## clean W(110), tris(tert-butoxy)(hydroxy)silane adsorbed on a full inhibitor layer of (dimethylamino)trimethylsilane (bound by SiMe3(NMe2) → SiC5H14N* + ½ H2; 2.0 per nm²), less one molecule per cell,, 1.48 nm² cell
transition-state theory on rev-vdW-DF2//r2SCAN+rVV10 results
remark: not checked against measurements; with estimated vibrations
Arrhenius activation energy of molecular desorption (250 °C): 1.14 eV
log10 of the rate constant of molecular desorption in s⁻¹ (150 °C): 6.0
log10 of the rate constant of molecular desorption in s⁻¹ (250 °C): 8.7
log10 of the rate constant of molecular desorption in s⁻¹ (350 °C): 10.4